{"formula": "α-cristobalite SiO2(101) slab with single (Q3) silanols at a coverage of 4.9 nm⁻²", "case": "Al atom (bonded to 3 C, and to O of the surface) of intact adsorbed Al(iPr)3, θ = 0.61 nm⁻²", "xc": "PBEsol ΔSCF on r²SCAN+rVV10 geometries", "remark": "its lab check passed, but had no case like this; its calibration, in a metal, may not carry over", "Al 2p3/2 core ionization energy (relative to the vacuum level of the surface with no adsorbate, calibrated using one experimental peak) [eV]": 77.28}
{"formula": "clean surface of Al2O3 in the amorphous phase", "case": "surface Al atom (bonded to 3 O, and to O of the adsorbate; 0.2 Å below the adsorbate-free surface's top heavy atom) beside intact adsorbed EtOH, θ = 0.90 nm⁻²", "xc": "HSE06 ΔSCF on r²SCAN+rVV10 geometries", "remark": "one small patch, and a learned potential made the glass; its calibration, in a metal, may not carry over; at best metastable, as a reacted form is lower", "Al 2p3/2 core ionization energy (relative to the vacuum level of the surface with no adsorbate, calibrated using one experimental peak) [eV]": 79.47}
{"formula": "clean Al(111)", "case": "surface Al atom (bonded to 8 Al, and to F of the adsorbate; 0.3 Å above the adsorbate-free surface's top heavy atom; one of 2 alike) beside the adsorbed product of the step WF6 → WF5* + F*, θ = 0.91 nm⁻²", "xc": "r²SCAN ΔSCF on r²SCAN+rVV10 geometries", "remark": "its lab check passed, but had no case like this; the product may have lower forms", "binding energy of the Al 2p3/2 photoemission line (zero at the Fermi level, calibrated using one measured line) [eV]": 72.86, "Al 2p3/2 core-level shift with respect to the substrate line [eV]": 0.21, "Al 2p3/2 initial-state shift vs. the substrate line [eV]": -0.09, "Al 2p3/2 XPS shift due to final-state effects, measured from the substrate's own peak [eV]": 0.30}
{"formula": "bare (10-10) face of AlN", "case": "surface Al atom (bonded to H and 3 N; level with the adsorbate-free surface's top heavy atom) beside intact adsorbed SiHCl3, θ = 1.08 nm⁻²", "xc": "PBEsol ΔSCF on r²SCAN+rVV10 geometries", "remark": "its lab check passed, but had no case like this; partly dissociated, with a bond stretched by over 18%; its calibration, in a metal, may not carry over; at best metastable, as a reacted form is lower", "Al 2p3/2 core ionization energy (relative to the vacuum level of the surface with no adsorbate, calibrated using one experimental peak) [eV]": 78.58}